Calculations on rhombohedral In4Al4P4Sb3As in R3m, rhombohedral ((0001) plane strained biaxially by -1%) with GGA-PBE yield a lowest q = 0 optical phonon frequency ν_opt (minus sign if imaginary) of 44.87 1/cm.
Calculations on trigonal InScN2 in P3m1, trigonal with PET-MAD-S 1.6 (machine-learned potential) yield a lowest q = 0 optical phonon frequency ν_opt (minus sign if imaginary) of 128.4 1/cm.
With GGA-PBEsol, we obtain for trigonal ScCu2AlO4 in P-3m1, trigonal a lowest q = 0 optical phonon frequency ν_opt (minus sign if imaginary) of 57.06 1/cm, an ε∞ (isotropic average) of 5.899, a n∞ (orientational average) of 2.429 and a birefringence n∥ − n⊥ relative to the optic axis of -0.246.
With SevenNet-0 (machine-learned potential), we obtain for tetragonal TaRhCo2 in P4/mmm, tetragonal a lowest q = 0 optical phonon frequency ν_opt (minus sign if imaginary) of 61.13 1/cm.
With GGA-PBEsol, we obtain for CuAl in P4/mmm (on the lattice of TiAl) a lowest q = 0 optical phonon frequency ν_opt (minus sign if imaginary) of 113.8 1/cm.
Calculations on orthorhombic silicon diselenide (+3% biaxial strain parallel to (100), zero out-of-plane strain) with r2SCAN+D3(BJ) yield a lowest q = 0 optical phonon frequency ν_opt (minus sign if imaginary) of 46.91 1/cm.
Calculations on tetragonal RbCaInP2 in P-4m2, tetragonal ((001) plane strained biaxially by +1.2%) with MACE-MPA-0 (machine-learned potential) yield a lowest q = 0 optical phonon frequency ν_opt (minus sign if imaginary) of 25.68 1/cm.
Calculations on Ti2PdZn in P4/mmm with GGA-PBEsol yield a lowest q = 0 optical phonon frequency ν_opt (minus sign if imaginary) of 122.2 1/cm.